Calculated properties

diamond (C), chlorine interstitial defect, defect charge of -1 by HSE06 (partly with r2SCAN force constants) + T-matrix (remark: not checked against measurements; from a small supercell, whose images affect the defect strongly) => lowest phonon scattering resonance frequency (sharp or broad) from phase-shift analysis 7.8 THz